Computed values

Crystal & Symmetry & Functional & Result \\
\hline
TaNb3B4 & Cm & r²SCAN & atomic volume 11.4 A^3/atom \\
Al1 Ga4 Sb6 Sc1 & P3m1, no. 156 & PBEsol & lowest zone-center optical phonon frequency (negative if imaginary) 10.84 cm-1 \\